Computed values

reaction C6H6* → cyclo[CCHCHCHCHCH]* + H* on Si-terminated C49-TiSi2(021) (axes a < c < b) by rev-vdW-DF2 (remark: this method missed its lab check) => activation energy from the adsorbed reactant 1.11 eV, apparent activation energy relative to the gas-phase reactant 0.62 eV
surface reaction CH<sub>3</sub>CHC_ads → CH<sub>2</sub>CHC_ads + H_ads on single-crystal Rh(211) by optB88-vdW//rev-vdW-DF2 (remark: the same calculation in rev-vdW-DF2 missed its lab check) => activation energy from the adsorbed reactant 0.30 eV
dissociation of adsorbed cyclo[CH<sub>2</sub>CH<sub>2</sub>CH<sub>2</sub>CH<sub>2</sub>CH<sub>2</sub>CH<sub>2</sub>] into cyclo[CH<sub>2</sub>CH<sub>2</sub>CH<sub>2</sub>CH<sub>2</sub>CH<sub>2</sub>CH]* and H* on Ir(111) by optB88-vdW//rev-vdW-DF2 (remark: the same calculation in rev-vdW-DF2 missed its lab check) => activation energy from the adsorbed reactant 0.71 eV, apparent activation energy relative to the gas-phase reactant -0.08 eV
surface reaction HCOOH_ads → HCOO_ads + H_ads on single-crystal Ru(10-11) by RPBE//rev-vdW-DF2 => activation energy from the adsorbed reactant 0.07 eV, apparent activation energy relative to the gas-phase reactant 0.07 eV
CH<sub>3</sub>CH<sub>2</sub>CH* → CH<sub>3</sub>CH<sub>2</sub>C* + H* on the Mo/N-terminated β-Mo<sub>2</sub>N(001) surface by RPBE//rev-vdW-DF2 => activation energy from the adsorbed reactant 0.05 eV
the reaction SiN* → N* + Si* on Ni-terminated δ-Ni2Si(100) (axes b < a < c) by optB88-vdW//rev-vdW-DF2 (remark: the same calculation in rev-vdW-DF2 missed its lab check) => activation energy from the adsorbed reactant 1.03 eV
the reaction SiN* → N* + Si* on Si-terminated NiSi2(111) by rev-vdW-DF2 (remark: this method missed its lab check; the surface itself rearranges) => activation energy from the adsorbed reactant 1.08 eV
decomposition of adsorbed CCCH(O)O to adsorbed HCOO and adsorbed C2 on the Mo(321) surface by rev-vdW-DF2 (remark: this method missed its lab check) => activation energy from the adsorbed reactant 0.36 eV
decomposition of adsorbed CH<sub>3</sub>C(C)CH to adsorbed CH<sub>3</sub>CC and adsorbed CH on the Ni(111) surface by r2SCAN+rVV10//rev-vdW-DF2 (remark: the same calculation in rev-vdW-DF2 missed its lab check) => activation energy from the adsorbed reactant 0.96 eV
elementary step SiF<sub>2</sub>N(CH<sub>3</sub>)<sub>2</sub>* → N(CH<sub>3</sub>)<sub>2</sub>* + SiF<sub>2</sub>* on NiSi(111) with mixed Ni/Si termination by rev-vdW-DF2 (remark: this method missed its lab check) => activation energy from the adsorbed reactant 0.85 eV
reaction Ti(N(CH3)2)3(Cp)* → Ti(N(CH3)2)2(Cp)* + N(CH3)2* on N/Ti-terminated TiN(100) by rev-vdW-DF2 (remark: this method missed its lab check) => activation energy from the adsorbed reactant 1.01 eV, apparent activation energy relative to the gas-phase reactant 0.13 eV
splitting of CH<sub>3</sub>NCH<sub>2</sub>* into CH<sub>3</sub>N* and CH<sub>2</sub>* on the CoSi<sub>2</sub>(111) surface with silicon as the outermost layer by RPBE//rev-vdW-DF2 => activation energy from the adsorbed reactant 1.03 eV, apparent activation energy relative to the gas-phase reactant 0.49 eV
the reaction C2H2* → CHC* + H* on Al/Ni-terminated NiAl(110) precovered with 3.2 I per nm², 0.94 nm² cell by optB88-vdW//rev-vdW-DF2 (remark: the same calculation in rev-vdW-DF2 missed its lab check on clean surfaces' barriers; the barrier may be too high, as the path starts above the reactants' lowest state) => activation energy from the adsorbed reactant 1.55 eV, activation energy of the reverse reaction from the separately adsorbed products 0.96 eV, transition-state energy relative to that on the clean surface, both referenced to the gas phase -0.03 eV
splitting of CHCHCHCCH* into CHCHCH* and CHC* on the TaSi<sub>2</sub>(10-12) surface with silicon as the outermost layer by RPBE//rev-vdW-DF2 => activation energy from the adsorbed reactant 1.34 eV
AlH(CH<sub>3</sub>)_ads → Al(CH<sub>3</sub>)_ads + H_ads on aluminum-terminated Al<sub>3</sub>Ta(110) by optB88-vdW//rev-vdW-DF2 (remark: the same calculation in rev-vdW-DF2 missed its lab check; the top lies below the separated reactants or products) => activation energy from the adsorbed reactant 0.45 eV
splitting of the adsorbed amidinate complex Al(CH<sub>3</sub>CH(CH<sub>2</sub>)CH<sub>3</sub>)(Me-amd) into Al(Me-amd) and CH<sub>3</sub>CH(CH<sub>2</sub>)CH<sub>3</sub> adsorbates on CoAl(110) terminated by aluminum and cobalt, Me-amd: N,N'-dimethylacetamidinate by optB88-vdW//rev-vdW-DF2 (remark: the same calculation in rev-vdW-DF2 missed its lab check) => activation energy from the adsorbed reactant 0.36 eV